Simulation summary

Calculations on anatase-type ZrO2 ((110) biaxial strain, ε = -1.2%) with DFT (r2SCAN) yield a lowest q = 0 optical phonon frequency ν_opt (minus sign if imaginary) of 125.0 1/cm, an average lattice thermal conductivity at 300 K of 15.35 W m-1 K-1, a κph(300 K) perpendicular to the c axis of 18.47 W m-1 K-1, a c-axis component of the lattice thermal conductivity tensor at 300 K of 9.098 W m-1 K-1 and an average lattice thermal conductivity of the isotopically pure crystal at 300 K of 15.51 W m-1 K-1. As measured, unstrained ZrO2 (cubic, Fm-3m) has a thermal conductivity of 2 W/(m K) (ceramic). As measured, unstrained ZrO2 (fluorite, Fm-3m) has a thermal conductivity of 2.1 W/(m K). As measured, unstrained ZrO2 (phase not stated) has a thermal conductivity of 0.0195 W/(cm K) (ceramic, 298 K).